Calculated properties

La₇Ir₂Sn₂ (Imm2, no. 44) by r²SCAN => nearest neighbours (La–Ir) 2.68 Å, nearest neighbours (La–Sn) 3.23 Å
Ca8MgN4 (I4/m) by r²SCAN => elastic constant (C16) 9.1 GPa
KLiZnS₂ (I4̄m2, no. 119) by r²SCAN => hole mass (in the ab plane) 2.2 m_e, hole mass (along c) 0.89 m_e
Bi₃MoO₇ (C2, no. 5) by r2SCAN+U => energy above hull 31 meV/atom, density 8.49 g/cm³, formation energy with spin-orbit coupling -1.454 eV/atom
tetrathallium mercury hexaiodide (P4/mnc, no. 128) by HSE06 => calculated least direct gap 1.76 eV, calculated band gap with spin-orbit coupling 1.66 eV, calculated least direct gap with spin-orbit coupling 1.66 eV
NbPdAs2 (Pnma) by r²SCAN => mean Bader basin volume (Nb) 13.7 Å³, mean Bader basin volume (Pd) 16.6 Å³, mean Bader basin volume (As) 18.4 Å³
tin(II) tetrafluoroborate (C2/m, no. 12) by r2SCAN+rVV10 => electron mass (at 17° from [10−1]) 1.2 m_e, electron mass (along b) 1.2 m_e, electron mass (at 9° from [101]) 1.8 m_e
Cs₂ScU₃O₁₂ (R3̄m, no. 166) by r²SCAN => permittivity at 633 nm (ε1) 4.0, permittivity at 633 nm (ε2) 0.79
Na3H5Se4O16 (P-1) by r²SCAN => calculated least direct gap 4.55 eV
Rb₂MgPu₂Se₆ (C2/m, no. 12) by r2SCAN+rVV10 => electron density of states mass 12 m_e, effective density of conduction states at 300 K 1.1e+21 per cm³, distance to the next conduction band of its spin 0.00 eV, distance to the conduction bottom of the other spin 1.39 eV, hole mass 3.0 m_e, hole density of states mass 2.3 m_e
Y₂Cu₂Zn (Immm, no. 71) by r²SCAN => reflectance (450 nm) 50 %, reflectance (550 nm) 66 %, reflectance (633 nm) 70 %, reflectance (650 nm) 71 %
Er₃NiSi₃ (C2/m, no. 12) by r²SCAN => shear modulus 72.1 GPa, Young's modulus 177 GPa, Poisson ratio 0.22, density 8.06 g/cm³, hydrostatic bulk modulus 107 GPa, universal anisotropy index 0.10